First-principles data

With LC-ωPBE-D3(BJ)/SMD//B3LYP-D4, we obtain for the aqueous cleavage of the In-O bond of InCl2(H2O)-OIn(OH)2(H2O) (a cluster model of In2O3) by water (3 further explicit waters, in pure water, hydrolysis) (remark: this method missed its lab check; the change with temperature is unreliable; the metal has fewer neighbors than in many solids, so may react far more easily than its film; the metal may hold too few waters; ωB97M-V's barriers on metals are below measured ones; forms with a further bridge, which can be much lower, were left out) a decadic logarithm of the Eyring–Polanyi rate per bond in s⁻¹ at 80 °C in neat water of 7.2 and a decadic logarithm of the Eyring–Polanyi rate per bond in s⁻¹ at 160 °C in neat water of 8.4.
With PBE0-D3(BJ)/SMD//B3LYP-D4, we obtain for the aqueous cleavage of the Si-O bond of SiF-O at a corner of the prism Si6O9, on the edge between its two triangles, whose other corners bear H (a cluster model of SiO2) by HF with H3O⁺ (3 further explicit waters, etchant at 1 mol/L, its parts already together, associative path) (remark: this method missed its lab check; the change with temperature is unreliable) a log10 k (Eyring, per bond, k in s⁻¹, 80 °C, 1 M preassociated etchant) of 1.1.
With r2SCAN-D4/SMD//B3LYP-D4, we obtain for the aqueous cleavage of the Si-O bond of Si(OH)3-OH by OH⁻ (4 further explicit waters, etchant at 1 mol/L, associative path) (remark: this method missed its lab check; the change with temperature is unreliable) a log10 of the Eyring rate constant per bond (s⁻¹) at 80 °C and 1 M etchant of 5.3.
Calculations on the aqueous cleavage of the Si-C bond of SiF3-CH2NH2 (a cluster model of a low-k film, as made or after a plasma) by acid hydrolysis with H3O⁺ (3 further explicit waters, etchant at 1 mol/L, associative path) with ωB97M-V/C-PCM//B3LYP-D4 (remark: this method missed its lab check; the change with temperature is unreliable) yield a log10 of the Eyring rate constant per bond (s⁻¹) at 80 °C and 1 M etchant of -6.1 and a log10 of the Eyring rate constant per bond (s⁻¹) at 160 °C and 1 M etchant of -2.7.
With PBE0-D3(BJ)/SMD//B3LYP-D4, we obtain for aqueous-phase Si–N bond breaking by HF in silicon nitride modeled by the Si(NH2)2(OH)-NHSiH3 cluster (2 extra explicit H2O, [etchant] = 1 M, associative pathway) (remark: this method missed its lab check; the change with temperature is unreliable; probably overstates the barrier, as another protonated group would leave first; a deeper minimum may come first, from which it would be higher; ωB97M-V's Si-N barriers are far below those from measured etch rates) a log10 of the Eyring rate constant per bond (s⁻¹) at 80 °C and 1 M etchant of 6.1.
Calculations on the aqueous cleavage of the Si-O bond of SiF3-OSiH3 (a cluster model of SiO2) by water (helped by acetic acid) (3 extra explicit H2O, [etchant] = 1 M, associative pathway) with r2SCAN-D4/SMD//B3LYP-D4 (remark: this method missed its lab check; the change with temperature is unreliable) yield a log10 of the Eyring rate constant per bond (s⁻¹) at 80 °C and 1 M etchant of 7.5.
Calculations on Ge-H bond breaking of GeH(SiH3)2-H, modeling SiGe, through acid hydrolysis with H3O⁺ in aqueous medium (direct mechanism with no adduct intermediate, 3 additional explicit waters, etchant concentration 1 mol/L) with ωB97M-V/C-PCM//B3LYP-D4 (remark: this method missed its lab check; the change with temperature is unreliable; ωB97M-V's barriers for Ge and SiGe are far above those from measured etch rates) yield a log10 of the Eyring rate constant per bond (s⁻¹) at 80 °C and 1 M etchant of -10.6 and a log10 of the Eyring rate constant per bond (s⁻¹) at 160 °C and 1 M etchant of -7.9.
Calculations on the aqueous cleavage of the Si-O bond of Si(CH3)(OH)2-OSiH3 (a cluster model of a low-k organosilicate) by H3PO4 (no further explicit waters, etchant at 1 mol/L, direct path with no adduct) with LC-ωPBE-D3(BJ)/SMD//B3LYP-D4 (remark: this method missed its lab check; the change with temperature is unreliable) yield a log10 of the Eyring rate constant per bond (s⁻¹) at 80 °C and 1 M etchant of -3.0 and a log10 of the Eyring rate constant per bond (s⁻¹) at 160 °C and 1 M etchant of -1.8.
With PBE0-D3(BJ)/SMD//B3LYP-D4, we obtain for OH⁻-mediated Ga–O bond scission in the Ga2O3 model cluster GaCl2(H2O)-OGa(OH)2(H2O) in water (explicit solvation by 3 extra waters, 1 molar etchant, hydrolytic mechanism) (remark: this method missed its lab check; the change with temperature is unreliable; the metal has fewer neighbors than in many solids, so may react far more easily than its film; the metal may hold too few waters; ωB97M-V's barriers on metals are below measured ones; forms with a further bridge, which can be much lower, were left out) a log10 of the Eyring rate constant per bond (s⁻¹) at 80 °C and 1 M etchant of 8.0.
Calculations on H2F3⁻-mediated Si–N bond scission in the SiCN model cluster Si(CH3)2(NH2)-NHSiH3 in water (3 extra explicit H2O, [etchant] = 1 M, associative pathway) with ωB97M-V/C-PCM//B3LYP-D4 (remark: this method missed its lab check; the change with temperature is unreliable; probably overstates the barrier, as another protonated group would leave first; ωB97M-V's Si-N barriers are far below those from measured etch rates) yield a log10 of the Eyring rate constant per bond (s⁻¹) at 80 °C and 1 M etchant of 4.5.
Calculations on the HF-mediated oxidation of the Ge-H linkage of cluster GeH2(SiH3)-H (SiGe model) by peracetic acid in H2O (1 mol dm⁻³ preassociated etchant, 3 further water molecules treated explicitly, oxidation in one elementary step) with PBE0-D3(BJ)/SMD//B3LYP-D4 (remark: this method missed its lab check; the change with temperature is unreliable; B3LYP-D4 and ωB97M-V disagree, so the saddle may be misplaced; ωB97M-V's barriers for Ge and SiGe are far above those from measured etch rates) yield a log10 k (Eyring, per bond, k in s⁻¹, 80 °C, 1 M preassociated etchant) of -3.1.
Calculations on the aqueous cleavage of the Si-Si bond of SiH2-SiH2 in the ring SiH2(SiH2)4 (a cluster model of amorphous silicon) by water (3 further explicit waters, in pure water, direct path with no adduct) with PBE0-D3(BJ)/SMD//B3LYP-D4 (remark: this method missed its lab check; the change with temperature is unreliable) yield a decadic logarithm of the Eyring–Polanyi rate per bond in s⁻¹ at 80 °C in neat water of -5.1 and a decadic logarithm of the Eyring–Polanyi rate per bond in s⁻¹ at 160 °C in neat water of -3.3.
With LC-ωPBE-D3(BJ)/SMD//B3LYP-D4, we obtain for HO2⁻-induced Si–N scission in Si(CH3)(NH2)2-NHSiH3 (a cluster mimicking SiCN) in aqueous medium via a pathway that preserves the reagent's O–O bond (3 extra explicit H2O, [etchant] = 1 M, associative pathway) (remark: this method missed its lab check; the change with temperature is unreliable; ωB97M-V's Si-N barriers are far below those from measured etch rates) a log10 of the Eyring rate constant per bond (s⁻¹) at 80 °C and 1 M etchant of 1.5.
Calculations on the aqueous cleavage of the Si-Br bond of Si(SiH3)3-Br (a cluster model of silicon after a halogen's etch) by HO2⁻ (keeping its O-O bond) (3 extra explicit H2O, [etchant] = 1 M, associative pathway) with ωB97M-V/C-PCM//B3LYP-D4 (remark: this method missed its lab check; the change with temperature is unreliable; rough, as its top isn't a saddle) yield a log10 of the Eyring rate constant per bond (s⁻¹) at 80 °C and 1 M etchant of 8.1.
Calculations on In–N bond cleavage in [In(OH)3–NH2]⁻ (a cluster model of InN in alkaline solution) by aqueous HF2⁻ (1 M etchant, 3 more waters treated explicitly, bond from the metal to the incoming group forms first) with LC-ωPBE-D3(BJ)/SMD//B3LYP-D4 (remark: this method missed its lab check; the change with temperature is unreliable; continuum solvation is poor at so high a charge; another path, with a much lower barrier, may be taken instead; the metal has fewer neighbors than in many solids, so may react far more easily than its film; the metal may hold too few waters; ωB97M-V's barriers on metals are below measured ones) yield a log10 of the Eyring rate constant per bond (s⁻¹) at 80 °C and 1 M etchant of 7.7.
With ωB97M-V/SMD//B3LYP-D4, we obtain for the aqueous oxidation of the Ge-Ge bond of GeH2(GeH3)-GeH3 (a cluster model of germanium) by H2O2 with F⁻ (3 further explicit waters, etchant at 1 mol/L, its parts already together, one-step oxidation) (remark: this method missed its lab check; ωB97M-V's barriers for Ge and SiGe are far above those from measured etch rates) a log10 k (Eyring, per bond, k in s⁻¹, 25 °C, 1 M preassociated etchant) of -16.5.